First-principles data

wurtzite-type Al0.83Sc0.17N with indium substituted on 4.17% of the cation sites, stress-free, one quasi-random Al38Sc8In2N48 cell / r2SCAN (remark: the same calculation in r2SCAN+rVV10 missed its lab check) / εxx^∞ (x ⊥ c) 4.68 / out-of-plane optical dielectric constant (parallel to c) 4.88
wurtzite-type AlN with indium substituted on 33.3% of the cation sites, (0001) film at -2% biaxial strain, one quasi-random Al32In16N48 cell / r2SCAN (remark: the same calculation in r2SCAN+rVV10 missed its lab check) / εxx^∞ (x ⊥ c) 4.92 / out-of-plane optical dielectric constant (parallel to c) 5.22
wurtzite-type ZnO with beryllium substituted on 8.33% of the cation sites, (0001) film at +2% biaxial strain, one quasi-random Zn44Be4O48 cell / LDA (remark: the same calculation in r2SCAN+rVV10 missed its lab check) / εxx^∞ (x ⊥ c) 4.72 / out-of-plane optical dielectric constant (parallel to c) 4.73
wurtzite-structure AlN containing 25 at.% calcium and 25 at.% germanium relative to total cations, stress-free, one quasi-random Al24Ca12Ge12N48 cell / r2SCAN (remark: the same calculation in r2SCAN+rVV10 missed its lab check) / εxx^∞ (x ⊥ c) 4.92 / out-of-plane optical dielectric constant (parallel to c) 5.01
wurtzite-type AlN with gadolinium substituted on 33.3% of the cation sites, (0001) film at -1% biaxial strain, one quasi-random Al32Gd16N48 cell / r2SCAN+rVV10 (remark: this method missed its lab check) / εxx^∞ (x ⊥ c) 5.44 / out-of-plane optical dielectric constant (parallel to c) 5.48
wurtzite GaN with Lu on 33.3% of the cation sites, (0001) film at -3% biaxial strain, one quasi-random Ga32Lu16N48 cell / r2SCAN (remark: the same calculation in r2SCAN+rVV10 missed its lab check) / εxx^∞ (x ⊥ c) 5.73 / out-of-plane optical dielectric constant (parallel to c) 5.91
wurtzite-structure GaN containing 8.33 at.% calcium and 8.33 at.% zirconium relative to total cations, (0001) film at +2% biaxial strain, one quasi-random Ga40Ca4Zr4N48 cell / PBEsol (remark: the same calculation in r2SCAN+rVV10 missed its lab check) / εxx^∞ (x ⊥ c) 6.42 / out-of-plane optical dielectric constant (parallel to c) 6.54
wurtzite-type ZnO with calcium substituted on 25% of the cation sites, stress-free, one quasi-random Zn36Ca12O48 cell / HSE06 (remark: the same calculation in r2SCAN+rVV10 missed its lab check) / εxx^∞ (x ⊥ c) 3.51 / out-of-plane optical dielectric constant (parallel to c) 3.53
anion-substituted WZ AlN ([P] = 8.33% of anions), stress-free, Al48P4N44 cell / LDA (remark: the same calculation in r2SCAN+rVV10 missed its lab check) / εxx^∞ (x ⊥ c) 4.93 / out-of-plane optical dielectric constant (parallel to c) 5.29
wurtzite-type GaN with erbium substituted on 33.3% of the cation sites, stress-free, one quasi-random Ga32Er16N48 cell / HSE06 (remark: the same calculation in r2SCAN+rVV10 missed its lab check) / εxx^∞ (x ⊥ c) 5.54 / out-of-plane optical dielectric constant (parallel to c) 5.63
wurtzite-type GaN with lanthanum substituted on 33.3% of the cation sites, (0001) film at +1% biaxial strain, one quasi-random Ga32La16N48 cell / r2SCAN (remark: the same calculation in r2SCAN+rVV10 missed its lab check) / εxx^∞ (x ⊥ c) 6.85 / out-of-plane optical dielectric constant (parallel to c) 6.77
wurtzite-structure AlN containing 12.5 at.% beryllium and 12.5 at.% germanium relative to total cations, stress-free, one quasi-random Al36Be6Ge6N48 cell / PBEsol (remark: the same calculation in r2SCAN+rVV10 missed its lab check) / εxx^∞ (x ⊥ c) 4.80 / out-of-plane optical dielectric constant (parallel to c) 5.06
wurtzite GaN with Zn on 4.17% of the cation sites and Sn on 4.17% of the cation sites, stress-free, one quasi-random Ga44Zn2Sn2N48 cell / r2SCAN+rVV10 (remark: this method missed its lab check) / εxx^∞ (x ⊥ c) 5.53 / out-of-plane optical dielectric constant (parallel to c) 5.70
wurtzite AlN with Zn on 8.33% of the cation sites and Ge on 8.33% of the cation sites, stress-free, one quasi-random Al40Zn4Ge4N48 cell / r2SCAN (remark: the same calculation in r2SCAN+rVV10 missed its lab check) / εxx^∞ (x ⊥ c) 4.42 / out-of-plane optical dielectric constant (parallel to c) 4.63
wurtzite-type GaN with boron substituted on 4.17% of the cation sites, (0001) film at +1% biaxial strain, one quasi-random Ga46B2N48 cell / r2SCAN+rVV10 (remark: this method missed its lab check) / εxx^∞ (x ⊥ c) 5.47 / out-of-plane optical dielectric constant (parallel to c) 5.55
wurtzite-structure GaN containing 8.33 at.% magnesium and 4.17 at.% tantalum relative to total cations, stress-free, one quasi-random Ga42Mg4Ta2N48 cell / LDA (remark: the same calculation in r2SCAN+rVV10 missed its lab check) / εxx^∞ (x ⊥ c) 5.75 / out-of-plane optical dielectric constant (parallel to c) 5.96
wurtzite-structure ZnO containing 8.33 at.% lithium and 8.33 at.% indium relative to total cations, stress-free, one quasi-random Zn40Li4In4O48 cell / r2SCAN+rVV10 (remark: this method missed its lab check) / εxx^∞ (x ⊥ c) 4.46 / out-of-plane optical dielectric constant (parallel to c) 4.52
wurtzite GaN with Sc on 50% of the cation sites, (0001) film at +3% biaxial strain, one quasi-random Ga24Sc24N48 cell / PBEsol (remark: the same calculation in r2SCAN+rVV10 missed its lab check) / εxx^∞ (x ⊥ c) 6.65 / out-of-plane optical dielectric constant (parallel to c) 7.12
wurtzite-type ZnO with cadmium substituted on 25% of the cation sites, (0001) film at +1% biaxial strain, one quasi-random Zn36Cd12O48 cell / r2SCAN+rVV10 (remark: this method missed its lab check) / εxx^∞ (x ⊥ c) 5.06 / out-of-plane optical dielectric constant (parallel to c) 5.00
wurtzite AlN with Zn on 8.33% of the cation sites and Si on 8.33% of the cation sites, (0001) film at +3% biaxial strain, one quasi-random Al40Zn4Si4N48 cell / LDA (remark: the same calculation in r2SCAN+rVV10 missed its lab check) / εxx^∞ (x ⊥ c) 4.70 / out-of-plane optical dielectric constant (parallel to c) 4.89
wurtzite GaN with Sc on 41.7% of the cation sites, (0001) film at -1% biaxial strain, one quasi-random Ga28Sc20N48 cell / LDA (remark: the same calculation in r2SCAN+rVV10 missed its lab check) / εxx^∞ (x ⊥ c) 6.22 / out-of-plane optical dielectric constant (parallel to c) 6.45
wurtzite-structure AlN containing 16.7 at.% calcium and 16.7 at.% silicon relative to total cations, (0001) film at +1% biaxial strain, one quasi-random Al32Ca8Si8N48 cell / PBEsol (remark: the same calculation in r2SCAN+rVV10 missed its lab check) / εxx^∞ (x ⊥ c) 4.92 / out-of-plane optical dielectric constant (parallel to c) 5.04
wurtzite Al0.75Sc0.25N:Ge with 6.25% cation-site substitution and 2.08% of cation sites vacant for charge compensation, stress-free, one quasi-random Al32Sc12Ge3N48 cell / PBEsol (remark: the same calculation in r2SCAN+rVV10 missed its lab check) / εxx^∞ (x ⊥ c) 5.29 / out-of-plane optical dielectric constant (parallel to c) 5.56
wurtzite-type GaN with ytterbium substituted on 25% of the cation sites, stress-free, one quasi-random Ga36Yb12N48 cell / LDA (remark: the same calculation in r2SCAN+rVV10 missed its lab check) / εxx^∞ (x ⊥ c) 6.13 / out-of-plane optical dielectric constant (parallel to c) 6.26